Sn2Sb2Te4S (space group P-3m1) by r2SCAN => r2SCAN band gap before spin-orbit correction 0.23 eV
scandium tin fluoride ScSnF$_{7}$ (space group P2$_{1}$) by r2SCAN => r2SCAN band gap before spin-orbit correction 5.96 eV
TaCu$_{3}$Po$_{4}$ (space group P$\bar{4}$3m) by r2SCAN => r2SCAN band gap before spin-orbit correction 0.99 eV
K$_{2}$TeSe$_{2}$ (space group Cmc2$_{1}$) by r2SCAN => r2SCAN band gap before spin-orbit correction 0.89 eV
Ni3P2Se8 (space group P-3m1) by r2SCAN => r2SCAN band gap before spin-orbit correction 0.57 eV
C$_{4}$H$_{20}$B$_{6}$N$_{2}$O$_{14}$ (space group P$\bar{1}$) by r2SCAN => r2SCAN band gap before spin-orbit correction 6.15 eV
rubidium silver aluminum antimonide Rb$_{2}$AgAlSb$_{2}$ (space group Ibam) by r2SCAN => r2SCAN band gap before spin-orbit correction 0.50 eV
RbNaSeO$_{4}$ (space group P6$_{3}$) by r2SCAN => r2SCAN band gap before spin-orbit correction 4.55 eV